Simulation summary

Calculations on ZrNi2P2 (space group I4/mmm) with LDA yield a density of states N(E) averaged over approximately E$_F$ ± 0.2 eV of 0.352 states/eV per atom.

With r2SCAN, we obtain for monoclinic HgPb$_2$Se$_2$Cl$_2$ (space group C2/m) a mean first-shell distance at the Se site of 2.476 Å.